Computed values

HSE predicts that C14H16N2OS [P21] has a calculated VBM–CBM gap of 3.70 eV. HSE gives PuSnOSe2 [P4/nmm] a calculated VBM–CBM gap of 0.00 eV. r²SCAN predicts that Ag3CdCl6 [P21/c] has a calculated VBM–CBM gap of 0.00 eV. r²SCAN predicts that Hf2Zn2Al [Cmmm] has a calculated VBM–CBM gap of 0.00 eV. HSE predicts that C2H9FeNO7P2 [P-1] has a calculated VBM–CBM gap of 4.22 eV. HSE predicts that Ba2ReH7 [Fmm2] has a calculated VBM–CBM gap of 2.39 eV. HSE gives CaNiSi [P213] a calculated VBM–CBM gap of 0.00 eV. HSE gives Ba2TiOF6 [Cc] a calculated VBM–CBM gap of 5.86 eV.